[r2SCAN meta-GGA] H_i defect in amorphous In-Ga-Zn oxide, cation ratio In:Ga:Zn = 1:3:6, charge -1, as a hydroxyl whose O is bonded to Ga at 1.93 Å, Zn at 1.93 Å, with the next O 2.34 Å from H (remark: a learned potential made the glass; this method's wavenumbers just missed their lab check): harmonic O-H stretch wavenumber = 3721 cm-1, O-H bond length = 0.966 Å, Bader charge of H = 0.58 e
[rev-vdW-DF2] reaction Al(acac)I2* → AlI2* + acac* on Al-terminated θ-CuAl2(001), acac: acetylacetonate (remark: this method missed its lab check; an adsorbate has partly split; DFT didn't follow the whole path): activation barrier from the adsorbed reactant = 0.98 eV
[transition-state theory on r²SCAN+rVV10 (no better than guessing on published processes)] Ru(0001), with a quarter layer of O in hcp hollows (2×2) versus amorphous SiO2 with 4.1 OH per nm², initial uptake of tetrakis(ethylmethylamido)hafnium with no inhibitor, precursor at 10 Pa (remark: this method missed its lab check on sticking probabilities; first steps on ideal surfaces, not a film's selectivity; one patch of a glass that a learned potential made; the slab has a lower form; this approach missed its lab check on selectivity; uptake on O-covered Ru may be too high; uptake on SiO2 may be too high): log10 of the uptake rate on O-covered Ru over that on SiO2 (150 °C) = 0.0, log10 of the uptake rate on O-covered Ru over that on SiO2 (250 °C) = 0.0, log10 of the uptake rate on O-covered Ru over that on SiO2 (350 °C) = 0.0
[r²SCAN+rVV10] β-Si₃N₄(0001) surface with 6.0 NH₂/nm² and 6.0 NH/nm², reaction N-H* + Hf(NEt2)4 → N-Hf(NEt2)3* + HNEt2 (first ligand exchange), 1.50 nm² cell: Bader charge of the reacting H atom at the transition state = 0.47 e, Bader charge of the reacting Hf atom at the transition state = 2.45 e
[RPBE-D3//r²SCAN+rVV10] atomic chlorine on bare m-ZrO₂(001), coverage 0.93 per nm² (remark: not checked against measurements; the surface is metastable, as it has a lower form; a bond of the surface opens): adsorption energy (negative if bound) = -1.71 eV, adsorption energy (against half a free Cl2 molecule) = -0.41 eV
[r²SCAN+rVV10] Nb-for-Zr substitution in a freestanding 1T-phase ZrS₂ monolayer (remark: such values missed their lab check): transition level above valence band (+1/0) = 0.96 eV, transition level below conduction band (+1/0) = 0.57 eV, transition level relative to the vacuum level (+1/0) = -5.84 eV, transition level above valence band (0/-1) = 1.45 eV, transition level below conduction band (0/-1) = 0.09 eV, transition level relative to the vacuum level (0/-1) = -5.35 eV
[ωB97M-V//ωB97X-D3(BJ)] dissociative electron attachment to gas-phase GeCl₂Br yielding Br⁻ and GeCl₂ (remark: not checked against measurements): thermochemical threshold energy at 0 K = -1.97 eV
[CCSD(T)//ωB97X-D3(BJ)] gas-phase DEA pathway from SiF₂(NH₃) to F plus a SiF(NH₃)⁻ ion consisting of weakly bound subunits (remark: not checked against measurements): thermochemical threshold energy at 0 K = 6.18 eV
[transition-state theory on rev-vdW-DF2//r²SCAN+rVV10 (no better than guessing on published processes)] adsorbate-free Cu(111) against model SiOCH (methylated a-SiO₂, 2.8 Si-bound CH₃ and 1.4 OH per square nanometre), initial uptake of HfCl4 with no inhibitor, precursor at 10 Pa (remark: this method missed its lab check on sticking probabilities; first steps on ideal surfaces, not a film's selectivity; one patch of a glass that a learned potential made; the limits are for a further step that takes 1 s or no time; the slab may have a lower form; this approach missed its lab check on selectivity): lower limit of log10 of the uptake rate on Cu(111) over that on SiOCH (150 °C) = -7.3, lower limit of log10 of the uptake rate on Cu(111) over that on SiOCH (250 °C) = -8.1, lower limit of log10 of the uptake rate on Cu(111) over that on SiOCH (350 °C) = -8.7, upper limit of log10 of the uptake rate on Cu(111) over that on SiOCH (150 °C) = 1.5, upper limit of log10 of the uptake rate on Cu(111) over that on SiOCH (250 °C) = 2.0, upper limit of log10 of the uptake rate on Cu(111) over that on SiOCH (350 °C) = 2.3
[r²SCAN+rVV10] SiH₄ on the α-cristobalite SiO₂(101) facet with 4.9 Si–H bonds per nm², coverage 0.61 per nm², intact (remark: not checked against measurements): adsorption energy (negative if bound) = -0.18 eV
[PBEsol + a Boltzmann size-effect model] Pt2Mo-type VNi₂ in Immm, averaged over orientations, single crystal with fully diffuse surfaces (remark: not checked against measurements; its bulk resistivity comes from a calculation that missed its lab check): thin-film resistivity at 295 K (5 nm thick) = 31.4 μΩ cm, thin-film resistivity at 295 K (10 nm thick) = 25.7 μΩ cm, thin-film resistivity at 295 K (20 nm thick) = 22.8 μΩ cm, thin-film resistivity at 295 K (50 nm thick) = 21.1 μΩ cm
[PBEsol + Landauer transport] L1_2 Al₃Sc(111) homojunction at an interfacial Cl coverage of 3.5 atoms nm⁻², listed from the bottom up, close-packed rows parallel, the two leads aligned (remark: the same calculation in r2SCAN missed its lab check on sharp joins of pure metals; an idealized interface): specific resistance = 1.50 fΩ m², mean electron reflection probability = 44.8 %, Landauer conductance per area = 0.2987 ×10¹⁵ S/m²
[dielectric-dependent range-separated hybrid r²SCAN] free-standing monolayer MoS2 (2H) under 2% biaxial tension: calculated band gap = 2.24 eV
[r2SCAN meta-GGA] amorphous Ga-Zn oxide (Ga:Zn = 5:1), O atom (bonded to 3 Ga; 3.33 Å from the defect) at interstitial H (charge -1; as H on metal; nearest metals Zn at 1.7 Å, Ga at 1.7 Å, Zn at 3.1 Å, Ga at 3.2 Å and Zn at 3.2 Å) (remark: not checked against measurements; a learned potential made the glass; usually not the lowest form at this charge; includes a lasting rearrangement of the glass; without the cell's charged background, about 0.2 eV higher per unit of positive charge; with the core hole its sign may differ): initial-state O 1s binding-energy shift (relative to its element's mean in the defect-free film) = -0.55 eV, initial-state O 1s binding-energy shift (relative to the same atom without the defect) = -0.31 eV
[r2SCAN meta-GGA] Co in P63/mmc, under a constant hydrostatic pressure of 4 GPa, in tension along [2-1-10], other stresses relaxed, stress and strain counted from the hydrostatic state: true tensile stress (at 1% tensile strain) = 1.76 GPa, true tensile stress (at 1.75% tensile strain) = 2.93 GPa, true tensile stress (at 2.1% tensile strain) = 3.42 GPa, true tensile stress (at 2.5% tensile strain) = 3.83 GPa, true tensile stress (at 3.1% tensile strain) = 4.21 GPa, true tensile stress (at 3.8% tensile strain) = 4.14 GPa
[HSE06 hybrid DFT] sapphire (Al₂O₃), As-for-O substitution (As_O), in its lowest form at each charge (remark: not checked against measurements): lowest principal value of the elastic dipole (positive if it expands the crystal) (charge -1, Fermi level at the valence band top) = 24.1 eV, middle principal value of the elastic dipole (positive if it expands the crystal) (charge -1, Fermi level at the valence band top) = 38.5 eV, highest principal value of the elastic dipole (positive if it expands the crystal) (charge -1, Fermi level at the valence band top) = 47.6 eV
[ωB97X-D3(BJ)] the gas-phase abstraction Zn(C2H5)2 + OH → Zn(CH3CH)(C2H5) + H2O: C-H distance (reacting bond in the first reactant) = 1.11 Å, C-H Mayer bond order (reacting bond in the first reactant) = 0.94, Hirshfeld charge on the Zn in the first reactant = 0.48 e, Hirshfeld charge on the C at the reaction site in the first reactant = -0.26 e
[ωB97X-D3(BJ)] gas-phase reaction Al(CH3CH(CH3)O)(CH3)2 + Si(OOH)(OSiH3)3 → Al(OOSi(OSiH3)3)(CH3CH(CH3)O)(CH3) + CH4, second reactant: a molecular model of a hydroperoxide; surface modeled: silica (remark: the new group bends back onto the metal, which a surface may not allow): reaction entropy at 298 K and 1 bar = -111.4 J/(mol K), zero-point contribution to the reaction enthalpy = 2.8 kJ/mol
[r2SCAN meta-GGA] diamond-cubic Ge in Fd-3m, S on Ge's site, net spin 0 μB at charge +2 and 1 μB at charge +1: mass-weighted displacement ΔQ between the charge states (+2/+1) = 0.63 amu^½ Å, largest displacement of an atom between the charge states (+2/+1) = 0.01 Å
[r²SCAN ΔSCF on r²SCAN+rVV10 geometries] Mo(110), with half a layer of O in threefold hollows (2×1), surface Mo atom (bonded to 2 O and 10 Mo, and to N of the adsorbate; 1.0 Å below the adsorbate-free surface's top heavy atom) beside intact adsorbed N2O, coverage 0.89 per nm² (remark: at best metastable, as a reacted form is lower): core-level Mo 3d5/2 binding energy (from the Fermi level, calibrated to one measured line) = 228.45 eV, core-level Mo 3d5/2 binding-energy shift (relative to the substrate's own line) = 0.55 eV, initial-state part of the Mo 3d5/2 shift (relative to the substrate's own line) = 0.67 eV, final-state (screening) part of the Mo 3d5/2 shift (relative to the substrate's own line) = -0.12 eV
[r²SCAN+rVV10] slab model of the orthorhombic Pca21 Hf₀.₅Zr₀.₅O₂ (111) surface (free-standing, 3 cation layers), polar axis c, Hf and Zr in alternate planes, with 4 H2O taken up on each face per 45 Å² cell (remark: not checked against measurements): mean cation Bader charge in cation layer 1 (counted from the polarization's positive face) = 2.67 e, mean cation Bader charge in cation layer 2 (counted from the polarization's positive face) = 2.67 e, mean cation Bader charge in cation layer 3 (counted from the polarization's positive face) = 2.69 e
[r²SCAN+rVV10] initially bare anatase TiO2(101), after replacing 5.2 O per nm² by 2 F each, 1.16 nm² cell: shift of the vacuum level from the unmodified surface (against the potential deep in the slab) = 1.90 eV
[HSE06 on r²SCAN geometries] SiGe:Sb (F-43m, N_Sb = 7.3×10²⁰ cm⁻³, 3.12% of Ge sites), ordered alloy, periodic array of neutral dopants, at the undoped r2SCAN lattice, no spin-orbit coupling (remark: not checked against measurements): energy of the conduction valley at L relative to the band edge (undoped host) = 0.427 eV, change on doping in the energy of the conduction valley at L relative to the band edge = 0.025 eV
[r²SCAN-D4//ωB97X-D3(BJ)] the gas-phase dissociative ionization e⁻ + SiCl2(NCMe) → SiCl(NCMe) + Cl⁺ + 2 e⁻, NCMe: acetonitrile (remark: not checked against measurements): thermochemical threshold energy at 0 K = 16.88 eV
[LAK + Boltzmann transport] fcc Cu(110) roughened by 0.5 monolayer of its own atoms on random lattice sites, mean of 2 samples, 108 Å² surface cell (remark: the same calculation in r2SCAN missed its lab check): diffuseness 1 - p of electron scattering (share of drift momentum lost, 0 if specular) = 0.334, added resistivity times thickness per surface of a thick film (averaged over current directions) = 4.41 μΩ cm nm, added resistivity times thickness per surface of a thick film (current along [1-10]) = 4.25 μΩ cm nm, added resistivity times thickness per surface of a thick film (current along [001]) = 4.57 μΩ cm nm
[DFT (PBEsol)] pseudomorphic Pt on Al(111) (remark: the same calculation in r2SCAN+rVV10 missed its lab check on wetting): energy per atom to add monolayer 1 from the unstrained bulk metal (negative if it wets) = -0.81 eV, energy per atom to add monolayer 2 from the unstrained bulk metal = 0.25 eV, energy per atom to add monolayer 3 from the unstrained bulk metal = 0.17 eV, change in surface energy from the first monolayer, against the bulk metal = -1.87 J/m², energy per atom to bury the first monolayer under the substrate's top layer = -0.59 eV
[DFT (PBEsol)] Si at the coincidence interface of Mo(001) with TiN(001), one solute atom per 0.79 nm², matched at 8:9 surface cells, rotated by 45°, TiN strained by -0.7% and -0.7% (remark: not checked against measurements; an idealized interface, with no sites tried inside the TiN): segregation energy from a substitutional site in bulk Mo (negative if bound) (most stable site) = -1.75 eV
[transition-state theory on optB88-vdW//r²SCAN+rVV10] Si(100)-(2×1), with one H on each dimer atom, tricarbonyl(1,3-cyclohexadiene)ruthenium adsorbed, 1.18 nm² cell (remark: not checked against measurements): log10 of the rate constant of molecular desorption in s⁻¹ (150 °C) = 11.2, log10 of the rate constant of molecular desorption in s⁻¹ (250 °C) = 12.5
[r2SCAN meta-GGA] amorphous InGaZnO₄ with a low mass density of 5.53 g cm⁻³, H atom (neighbours Zn at 1.69 Å (which has 3 O), In at 2.21 Å (5 O); nearest O at 2.69 and 2.71 Å) at an O vacancy holding one H (charge 0; as H on metal; the missing O was bonded to 1 In, 1 Ga and 1 Zn; nearest metals Zn at 1.8 Å, In at 2.4 Å, Ga at 2.8 Å, In at 3.2 Å and Zn at 3.4 Å) (remark: a learned potential made the glass; it may ionize in a larger cell; this form is never the stable one in HSE06): net s spin on the atom (in its PAW sphere) = 0.008 electrons
[CCSD(T)//ωB97X-D3(BJ)] gas-phase dissociation InH2(NHtBu) → InH2 + NHtBu (remark: not checked against measurements): bond dissociation energy at 0 K = 3.12 eV
[PBEsol (partly with r²SCAN force constants) + T-matrix and Boltzmann transport] beta-Ga₂O₃, W-for-Ga substitution (W_Ga), octahedral Ga site, charge +3, no free-carrier scattering, averaged over directions (remark: the same calculation in r2SCAN missed its lab check on dopants that give free carriers; the defect's scattering is probably a little low; the change in the bonds probably reaches beyond the atoms calculated): lattice thermal conductivity at 300 K (1e17 defects/cm³) = 16.9 W/(m K), lattice thermal conductivity at 300 K (1e18 defects/cm³) = 16.8 W/(m K), lattice thermal conductivity at 300 K (1e19 defects/cm³) = 15.3 W/(m K), lattice thermal conductivity at 300 K (1e20 defects/cm³) = 9.98 W/(m K), lattice thermal conductivity at 300 K (1e21 defects/cm³) = 4.34 W/(m K)
[scalar-relativistic LDA] an isolated pair of neutral Y and Sn atoms, lowest electronic state found, head-on collision, by centre-of-mass energy (remark: not checked against measurements): distance of closest approach (at 1000 eV) = 0.694 Å, distance of closest approach (at 3000 eV) = 0.4892 Å